Calculated properties

Within r2SCAN+U+rVV10, Ni2PdSnO5 in P1 is found to have a net spin moment of 0.1 Bohr magnetons per atom.
Ta5C3 in Cm was studied in r2SCAN, where its net spin moment equals 0.0 Bohr magnetons per atom.
Within r2SCAN, α-AgSbS2 in C2/c is found to have a net spin moment of 0.0 Bohr magnetons per atom.
Within r2SCAN, Hf2I3Br3 in P-62m is found to have a net spin moment of 0.0 Bohr magnetons per atom.
Within r2SCAN, Ti5NiN in C2/m (remark: the magnetic order is undecided) is found to have a net spin moment of 0.1 Bohr magnetons per atom.
Within r2SCAN+rVV10, Cu2GaAl3P2Se4 in C2 is found to have a net spin moment of 0.0 Bohr magnetons per atom.
cadmium germanium diarsenide in P-4m2 was studied in r2SCAN+rVV10, where its net spin moment equals 0.0 Bohr magnetons per atom.
Ti4NiBe3 in Im-3m was studied in r2SCAN, where its net spin moment equals 0.3 Bohr magnetons per atom.
Within r2SCAN, Ta4CoC2 in Cmcm is found to have a net spin moment of 0.0 Bohr magnetons per atom.
Fe2UO6 in P-31m was studied in r2SCAN+U, where its net spin moment equals 0.0 Bohr magnetons per atom.
Within r2SCAN, Ta2ON2 in Imm2 is found to have a net spin moment of 0.0 Bohr magnetons per atom.
K2Fe2Si2O7(O2) in P-1 was studied in r2SCAN, where its net spin moment equals 0.0 Bohr magnetons per atom.
Within r2SCAN+rVV10, NbCO4 in Cmm2 is found to have a net spin moment of 0.0 Bohr magnetons per atom.
ZrSnGeO6 in P321 was studied in r2SCAN+U+rVV10, where its net spin moment equals 0.0 Bohr magnetons per atom.
ScAsS in Pnma was studied in r2SCAN, where its net spin moment equals 0.0 Bohr magnetons per atom.
Ca3YAlTi3O12 in P1 was studied in B3LYP, where its net spin moment equals 0.0 Bohr magnetons per atom.